Simulation summary

[r2SCAN meta-GGA] Ti impurity at the fcc-Al Σ13(510)[001] STGB, one segregated atom for every 1.22 nm² of boundary (remark: this method missed its lab check; may depend on the cell's size): segregation energy from a substitutional site in bulk Al (negative if bound) (most stable site) = -0.16 eV